Simulation summary

crystal & space group & functional & remark & formation enthalpy [eV per atom] \\
\hline
Co2NiAu6Ga6 & R3 & PET-OMat-S (machine-learned potential) & - & -0.10 \\
SrCa3SiGe & Pm & DFT-LDA & doubtful: it includes the strain energy of another functional's geometry & -0.58 \\
ordered Sc$_{4}$AsSe$_{0.5}$S$_{2.5}$ & Immm & DFT (r2SCAN) & - & -1.96 \\
Sc$_{2}$CS & P6$_{3}$/mmc & DFT (r2SCAN) & - & -1.60 \\
Y2NBi & P4/nmm & DFT (PBEsol) & - & -1.38 \\
PdAuSb2 & P-3m1 & LDA+SOC & - & -0.26 \\
Ir$_{2}$BaB$_{2}$ & I4/mmm & rSCAN & doubtful: it includes the strain energy of another functional's geometry & -0.56 \\
V$_{3}$Te & Pm-3n & r²SCAN-L & - & -0.11 \\
PbCd$_{3}$S$_{4}$ & Pm-3m & hybrid DFT (HSE06) & doubtful: it includes the strain energy of another functional's geometry & -0.53 \\
ZnAuPtPd & I4/mmm & vdW-DF2 & doubtful: it includes the strain energy of another functional's geometry & -0.27 \\
ZrMoSe4 & Cm & rVV10 & - & -0.83 \\
Sc$_{2}$SiSe & R-3m & BEEF-vdW & doubtful: it includes the strain energy of another functional's geometry & -1.15 \\
FeNiRh4S8 & F-43m & OFR2 & doubtful: it includes the strain energy of another functional's geometry & -0.57 \\
TlAuSb & Pna2$_{1}$ & hybrid DFT (HSE06) & - & -0.10 \\
Zn$_{3}$Au$_{2}$Nb & P4/mmm & PET-OMat-S (machine-learned potential) & - & -0.18 \\
Ag$_{3}$Pd$_{2}$Mg$_{3}$ & P-62m & optB88-vdW & doubtful: it includes the strain energy of another functional's geometry & -0.32 \\